Simulation summary

a free-standing (110) film of 4 cation layers cut from tetragonal (P42/nmc) Hf0.5Zr0.5O2, indexed on a 3.6 × 3.6 × 5.2 Å cell, Hf and Zr in alternate planes, bare, held to its symmetry by r2SCAN+rVV10 (remark: the same calculation in HSE06 missed its lab check; keeps its phase only while its symmetry is held; the k-mesh can miss a band edge) -> ionisation energy from the bulk band edge (mean of both faces) 8.32 eV
isolated slab with 6 metal-atom layers built from bulk antipolar Pbca HfO2 in the (100) orientation, indexed on a 10.0 × 5.2 × 5.0 Å cell, 2×1 cell, bare by one-shot HSE06 on r2SCAN+rVV10 orbitals and geometries (remark: not checked against measurements; the k-mesh can miss a band edge) -> E_vac − E_VBM averaged over both surfaces 8.88 eV, electron affinity averaged over both surfaces 3.31 eV, calculated Eg (counting any surface states) 5.57 eV
free-standing (-111) slab of monoclinic (P21/c) ZrO2 with 5 cation layers, at +1.5% biaxial strain, bare by one-shot HSE06 on r2SCAN+rVV10 orbitals and geometries (remark: this method missed its lab check; the k-mesh can miss a band edge) -> ionisation energy from the bulk band edge (mean of both faces) 7.78 eV
a free-standing (-201) film of 10 cation layers cut from β (C2/m) Ga2O3, indexed on a 12.2 × 3.0 × 5.8 Å cell, bare by one-shot HSE06 on r2SCAN+rVV10 orbitals and geometries (remark: not checked against measurements; the k-mesh can miss a band edge) -> E_vac − E_VBM averaged over both surfaces 8.88 eV, electron affinity averaged over both surfaces 4.94 eV, calculated Eg (counting any surface states) 3.94 eV
free-standing wz-AlN(11-20) (bulk space group P6_3mc, thickness of 10 cation layers), with 1 HF taken up on each face per 27 Å² cell by r2SCAN+rVV10 (remark: the same calculation in HSE06 missed its lab check; sensitive to the arrangement of H; the k-mesh can miss a band edge) -> ionisation energy from the bulk band edge (mean of both faces) 7.31 eV